Task: estimate the mTASK result for ZnPSeS2 (space group C2/m, no. 12).
Answer: hole mass (harmonic mean over directions) 0.705 m_e

Task: estimate the vdW-DF3-opt2 result for Sn2PtSe6 (space group R-3).
Answer: hole mass (harmonic mean over directions) 0.236 m_e

Q: What does LDA give for Cs6AgAuO2 (space group P-6m2, no. 187) (remark: doubtful)?
A: The hole mass (harmonic mean over directions) is 8.873 m_e.

Task: estimate the TASK result for AgCoF4 (space group Cmmm) (remark: not the ground state; doubtful).
Answer: hole mass (harmonic mean over directions) 2.101 m_e